DFT results

AM05 predicts that NaScCuAgCl6 (R3) (remark: doubtful) has an electron effective mass of 2.97 m_e.
GGA-PBEsol gives PbVAsO6 (P312) (remark: doubtful) an electron effective mass of 0.69 m_e.
r2SCAN meta-GGA predicts that BaSe3 (barium triselenide) (Cmcm) has an electron effective mass of 0.27 m_e.
vdW-DF-cx predicts that In2AsPSe8 (P1) (remark: doubtful: the gap is so narrow that the bands may be inverted) has an electron effective mass of 0.44 m_e.
OFR2 gives the barium strontium hafnium oxide Ba2SrHf3O9 (P-3m1) an electron effective mass of 0.48 m_e.
EV93 gives SnSi5C6 (Pmm2) an electron effective mass of 0.29 m_e.
r2SCAN meta-GGA predicts that the cesium lithium sulfide CsLiS (P-6m2) has an electron effective mass of 0.36 m_e.
HSE03 gives HfZrGe2O8 (Cm) an electron effective mass of 0.61 m_e.
r2SCAN meta-GGA gives the silver scandium aluminum oxide Ag2ScAlO4 (P-6m2) (superlattice with a 2 + 2 repeat) an electron effective mass of 0.53 m_e.
r2SCAN+SOC gives Cd2Si2PSbAs2 (C2) an electron effective mass of 0.12 m_e.
PBEsol+U gives Sr2ZnO2ClBr (I4mm) an electron effective mass of 0.33 m_e.
r2SCAN+rVV10 predicts that Zr2GeSnO8 (I-4) (remark: doubtful) has an electron effective mass of 0.67 m_e.
r2SCAN+rVV10 predicts that the cadmium zinc tin oxide CdZnSn2O6 (R3) has an electron effective mass of 0.21 m_e.
MVS gives MgHg2Se3 (Cmc21) an electron effective mass of 0.16 m_e.
GGA-PBEsol gives ScTaO4 (scandium tantalate) (I-4m2) (remark: doubtful) an electron effective mass of 0.48 m_e.
r2SCAN meta-GGA predicts that KSbTe2 (R-3m) has an electron effective mass of 0.16 m_e.
HSE06+D3(BJ) predicts that In3GaTe2Se2 (R3m) has an electron effective mass of 0.11 m_e.
r2SCAN+D3(BJ) gives Ba2Cd2O2SeTe (P3m1) an electron effective mass of 0.24 m_e.
TM gives GaAl2P2Sb (I-4m2) an electron effective mass of 0.34 m_e.
DFT-LDA predicts that Cd2Zn2STe3 (Pmm2) has an electron effective mass of 0.07 m_e.
DFT-LDA predicts that MgScGaS4 (Imma) (remark: doubtful: the gap is so narrow that the bands may be inverted) has an electron effective mass of 0.16 m_e.
HSE06+D3(BJ) gives Ti3S2O4 (C2/m) (remark: doubtful) an electron effective mass of 1.68 m_e.
GGA-PBEsol predicts that MgHg2Zn3Te6 (P3m1) has an electron effective mass of 0.04 m_e.
rMGGAC predicts that Li2AlBS4 (I-4) has an electron effective mass of 0.44 m_e.